HSE06 hybrid DFT predicts that a N vacancy defect next to B replacing Si (VN–BSi) in β-trisilicon tetranitride (charge -1, spin 1/2, on the N site with 3 Si at a mean 1.73 Å, about Cs symmetry, nucleus: N with 3 Si at 1.71 to 1.81 Å, 1.81 Å from the atom with the most spin, mean of 2 alike) (remark: this charge is never the stable one) has a smallest-magnitude principal value of the ¹⁴N hyperfine tensor of 8.46 MHz, a ¹⁴N principal hyperfine coupling constant (middle by magnitude) of 8.74 MHz, a largest-magnitude principal component of the nitrogen-14 hyperfine interaction of 10.3 MHz and a core contribution to A$_{iso}$(¹⁴N) of -0.10 MHz.